{"formula": "RbCaLaCl6", "sg": "P-31c", "xc": "r²SCAN+rVV10", "distance to the next valence band [eV]": 0.00}
{"formula": "C11H9FN2O2", "sg": "P-1", "xc": "r²SCAN+rVV10", "distance to the next valence band [eV]": 0.01}
{"formula": "AgBCl4", "sg": "P-42c", "xc": "r²SCAN+rVV10", "distance to the next valence band [eV]": 0.12}
{"formula": "FrRbAt2O6", "sg": "Pm", "xc": "DFT-r2SCAN", "distance to the next valence band [eV]": 0.59}